- orthorhombic Ga₃Ba₃Ge₂ [#63]: r²SCAN free-carrier plasma frequency 2.12 eV, rms band velocity at the Fermi level 4.49 ×10⁵ m/s, ρ0λ product 51.4 ×10⁻¹⁶ Ω m², minimum plasma energy ħω_p 1.02 eV, maximum plasma energy ħω_p 3.14 eV, resistivity × MFP along the best axis 24.7 ×10⁻¹⁶ Ω m²
- monoclinic Sn₆AuSe₃S₂ [#12]: r²SCAN+rVV10 free-carrier plasma frequency 3.95 eV, rms band velocity at the Fermi level 7.14 ×10⁵ m/s, ρ0λ product 24.0 ×10⁻¹⁶ Ω m², minimum plasma energy ħω_p 3.67 eV, maximum plasma energy ħω_p 4.33 eV, resistivity × MFP along the best axis 20.6 ×10⁻¹⁶ Ω m²
- rhombohedral Ti₈C₄N [#166]: r²SCAN free-carrier plasma frequency 2.40 eV, rms band velocity at the Fermi level 2.64 ×10⁵ m/s, ρ0λ product 24.7 ×10⁻¹⁶ Ω m², minimum plasma energy ħω_p 1.83 eV, maximum plasma energy ħω_p 2.64 eV, resistivity × MFP along the best axis 20.5 ×10⁻¹⁶ Ω m²
- TiPdPtGa [I-4m2]: r²SCAN free-carrier plasma frequency 2.12 eV, rms band velocity at the Fermi level 2.99 ×10⁵ m/s, ρ0λ product 34.8 ×10⁻¹⁶ Ω m², minimum plasma energy ħω_p 1.81 eV, maximum plasma energy ħω_p 2.26 eV, resistivity × MFP along the best axis 31.4 ×10⁻¹⁶ Ω m²
- MgCo [Fd-3m]: r²SCAN free-carrier plasma frequency 4.68 eV, rms band velocity at the Fermi level 4.10 ×10⁵ m/s, ρ0λ product 14.6 ×10⁻¹⁶ Ω m², spin polarization P of the electric current 90 %
- orthorhombic WTiB₄ [#71]: r²SCAN free-carrier plasma frequency 6.89 eV, rms band velocity at the Fermi level 7.09 ×10⁵ m/s, ρ0λ product 7.67 ×10⁻¹⁶ Ω m², minimum plasma energy ħω_p 6.23 eV, maximum plasma energy ħω_p 7.30 eV, resistivity × MFP along the best axis 6.67 ×10⁻¹⁶ Ω m²
- Mg2IrAg2 [I4/mmm]: r²SCAN free-carrier plasma frequency 6.16 eV, rms band velocity at the Fermi level 9.32 ×10⁵ m/s, ρ0λ product 12.5 ×10⁻¹⁶ Ω m², minimum plasma energy ħω_p 5.94 eV, maximum plasma energy ħω_p 6.58 eV, resistivity × MFP along the best axis 11.6 ×10⁻¹⁶ Ω m²
- La5As4Te [C2/m]: r²SCAN+rVV10 free-carrier plasma frequency 2.83 eV, rms band velocity at the Fermi level 6.23 ×10⁵ m/s, ρ0λ product 39.0 ×10⁻¹⁶ Ω m², minimum plasma energy ħω_p 2.56 eV, maximum plasma energy ħω_p 3.07 eV, resistivity × MFP along the best axis 34.0 ×10⁻¹⁶ Ω m²
- tetragonal Sn₆LaCa [#123]: r²SCAN free-carrier plasma frequency 6.18 eV, rms band velocity at the Fermi level 9.21 ×10⁵ m/s, ρ0λ product 12.7 ×10⁻¹⁶ Ω m², minimum plasma energy ħω_p 5.99 eV, maximum plasma energy ħω_p 6.56 eV, resistivity × MFP along the best axis 11.4 ×10⁻¹⁶ Ω m²
- In3Ga2Sn2 [C2/m]: r²SCAN free-carrier plasma frequency 7.17 eV, rms band velocity at the Fermi level 11.2 ×10⁵ m/s, ρ0λ product 11.2 ×10⁻¹⁶ Ω m², minimum plasma energy ħω_p 6.54 eV, maximum plasma energy ħω_p 7.52 eV, resistivity × MFP along the best axis 10.1 ×10⁻¹⁶ Ω m²
- Nb2W3Mo2 [C2/m]: r²SCAN free-carrier plasma frequency 6.75 eV, rms band velocity at the Fermi level 8.06 ×10⁵ m/s, ρ0λ product 9.21 ×10⁻¹⁶ Ω m², minimum plasma energy ħω_p 6.36 eV, maximum plasma energy ħω_p 7.10 eV, resistivity × MFP along the best axis 8.48 ×10⁻¹⁶ Ω m²
- orthorhombic Co₁₀ScLa [#47]: r²SCAN free-carrier plasma frequency 3.45 eV, rms band velocity at the Fermi level 2.85 ×10⁵ m/s, ρ0λ product 17.2 ×10⁻¹⁶ Ω m², minimum plasma energy ħω_p 2.82 eV, maximum plasma energy ħω_p 4.05 eV, resistivity × MFP along the best axis 14.2 ×10⁻¹⁶ Ω m²
- Ce3Hf2ZrP6 [C2/m]: r²SCAN free-carrier plasma frequency 3.49 eV, rms band velocity at the Fermi level 3.89 ×10⁵ m/s, ρ0λ product 19.7 ×10⁻¹⁶ Ω m², minimum plasma energy ħω_p 2.99 eV, maximum plasma energy ħω_p 3.77 eV, resistivity × MFP along the best axis 16.9 ×10⁻¹⁶ Ω m²
- Zr4RhZn [I422]: r²SCAN free-carrier plasma frequency 2.65 eV, rms band velocity at the Fermi level 2.51 ×10⁵ m/s, ρ0λ product 18.8 ×10⁻¹⁶ Ω m², minimum plasma energy ħω_p 2.30 eV, maximum plasma energy ħω_p 3.24 eV, resistivity × MFP along the best axis 12.7 ×10⁻¹⁶ Ω m²
- BaLa4Mg5 [P4/mmm]: r²SCAN free-carrier plasma frequency 2.88 eV, rms band velocity at the Fermi level 3.39 ×10⁵ m/s, ρ0λ product 23.4 ×10⁻¹⁶ Ω m², minimum plasma energy ħω_p 2.79 eV, maximum plasma energy ħω_p 2.93 eV, resistivity × MFP along the best axis 21.4 ×10⁻¹⁶ Ω m²
- hexagonal AuNiSr₂P₂ [#187]: r²SCAN free-carrier plasma frequency 3.51 eV, rms band velocity at the Fermi level 6.16 ×10⁵ m/s, ρ0λ product 27.1 ×10⁻¹⁶ Ω m², minimum plasma energy ħω_p 0.25 eV, maximum plasma energy ħω_p 4.29 eV, resistivity × MFP along the best axis 18.3 ×10⁻¹⁶ Ω m²
- orthorhombic Sn₃Ga₂Y₃ [#63]: r²SCAN free-carrier plasma frequency 3.31 eV, rms band velocity at the Fermi level 5.90 ×10⁵ m/s, ρ0λ product 27.1 ×10⁻¹⁶ Ω m², minimum plasma energy ħω_p 3.17 eV, maximum plasma energy ħω_p 3.43 eV, resistivity × MFP along the best axis 25.8 ×10⁻¹⁶ Ω m²
- orthorhombic Eu₂LiGe₃ [#58]: r²SCAN free-carrier plasma frequency 1.48 eV, rms band velocity at the Fermi level 1.86 ×10⁵ m/s, ρ0λ product 46.0 ×10⁻¹⁶ Ω m², minimum plasma energy ħω_p 0.30 eV, maximum plasma energy ħω_p 2.32 eV, resistivity × MFP along the best axis 19.2 ×10⁻¹⁶ Ω m²
- tetragonal Bi₃InPt₄Sr₂ [#115]: r²SCAN+rVV10 free-carrier plasma frequency 4.04 eV, rms band velocity at the Fermi level 5.42 ×10⁵ m/s, ρ0λ product 17.4 ×10⁻¹⁶ Ω m², minimum plasma energy ħω_p 2.33 eV, maximum plasma energy ħω_p 4.67 eV, resistivity × MFP along the best axis 13.3 ×10⁻¹⁶ Ω m²
- cubic IrVNbTi [#216]: r²SCAN free-carrier plasma frequency 5.02 eV, rms band velocity at the Fermi level 4.86 ×10⁵ m/s, ρ0λ product 10.2 ×10⁻¹⁶ Ω m²
- ScRu3Ga2 [P-3m1]: r²SCAN free-carrier plasma frequency 4.20 eV, rms band velocity at the Fermi level 3.76 ×10⁵ m/s, ρ0λ product 11.4 ×10⁻¹⁶ Ω m², minimum plasma energy ħω_p 3.22 eV, maximum plasma energy ħω_p 4.61 eV, resistivity × MFP along the best axis 9.55 ×10⁻¹⁶ Ω m²
- MgV6Ge6 [P6/mmm]: r²SCAN free-carrier plasma frequency 2.74 eV, rms band velocity at the Fermi level 3.26 ×10⁵ m/s, ρ0λ product 25.2 ×10⁻¹⁶ Ω m², minimum plasma energy ħω_p 2.18 eV, maximum plasma energy ħω_p 2.98 eV, resistivity × MFP along the best axis 23.1 ×10⁻¹⁶ Ω m²
- hexagonal GaRh₂Ca [#194]: r²SCAN free-carrier plasma frequency 3.32 eV, rms band velocity at the Fermi level 4.12 ×10⁵ m/s, ρ0λ product 20.0 ×10⁻¹⁶ Ω m², minimum plasma energy ħω_p 2.73 eV, maximum plasma energy ħω_p 4.25 eV, resistivity × MFP along the best axis 13.2 ×10⁻¹⁶ Ω m²
- orthorhombic Ga₈Ir₃La₃ [#71]: r²SCAN free-carrier plasma frequency 2.85 eV, rms band velocity at the Fermi level 3.28 ×10⁵ m/s, ρ0λ product 22.3 ×10⁻¹⁶ Ω m², minimum plasma energy ħω_p 1.99 eV, maximum plasma energy ħω_p 3.38 eV, resistivity × MFP along the best axis 17.6 ×10⁻¹⁶ Ω m²
- monoclinic Au₄Cu₂Ca₃ [#12]: r²SCAN free-carrier plasma frequency 4.76 eV, rms band velocity at the Fermi level 7.43 ×10⁵ m/s, ρ0λ product 16.8 ×10⁻¹⁶ Ω m², minimum plasma energy ħω_p 3.71 eV, maximum plasma energy ħω_p 5.49 eV, resistivity × MFP along the best axis 13.0 ×10⁻¹⁶ Ω m²
- monoclinic AlZn₆Ag₂ [#15]: r²SCAN free-carrier plasma frequency 5.17 eV, rms band velocity at the Fermi level 8.89 ×10⁵ m/s, ρ0λ product 17.4 ×10⁻¹⁶ Ω m², minimum plasma energy ħω_p 4.75 eV, maximum plasma energy ħω_p 5.59 eV, resistivity × MFP along the best axis 15.6 ×10⁻¹⁶ Ω m²
- cubic CuRuMgSc [#216]: r²SCAN free-carrier plasma frequency 3.23 eV, rms band velocity at the Fermi level 5.27 ×10⁵ m/s, ρ0λ product 25.5 ×10⁻¹⁶ Ω m²
- cubic InAuPtMg [#216]: r²SCAN free-carrier plasma frequency 8.03 eV, rms band velocity at the Fermi level 12.5 ×10⁵ m/s, ρ0λ product 9.57 ×10⁻¹⁶ Ω m²
- monoclinic Al₂In₄Sr₃ [#12]: r²SCAN free-carrier plasma frequency 2.57 eV, rms band velocity at the Fermi level 4.74 ×10⁵ m/s, ρ0λ product 37.3 ×10⁻¹⁶ Ω m², minimum plasma energy ħω_p 1.93 eV, maximum plasma energy ħω_p 3.28 eV, resistivity × MFP along the best axis 23.2 ×10⁻¹⁶ Ω m²
- orthorhombic NiMgCa [#62]: r²SCAN free-carrier plasma frequency 4.01 eV, rms band velocity at the Fermi level 5.41 ×10⁵ m/s, ρ0λ product 17.4 ×10⁻¹⁶ Ω m², minimum plasma energy ħω_p 3.83 eV, maximum plasma energy ħω_p 4.17 eV, resistivity × MFP along the best axis 15.8 ×10⁻¹⁶ Ω m²
- hexagonal In₆Pd₄Sr [#187]: r²SCAN free-carrier plasma frequency 5.13 eV, rms band velocity at the Fermi level 7.91 ×10⁵ m/s, ρ0λ product 15.8 ×10⁻¹⁶ Ω m², minimum plasma energy ħω_p 4.14 eV, maximum plasma energy ħω_p 6.69 eV, resistivity × MFP along the best axis 10.2 ×10⁻¹⁶ Ω m²
- tetragonal Mo₂VSi [#131]: r²SCAN free-carrier plasma frequency 4.52 eV, rms band velocity at the Fermi level 4.75 ×10⁵ m/s, ρ0λ product 11.8 ×10⁻¹⁶ Ω m², minimum plasma energy ħω_p 4.21 eV, maximum plasma energy ħω_p 4.67 eV, resistivity × MFP along the best axis 11.1 ×10⁻¹⁶ Ω m²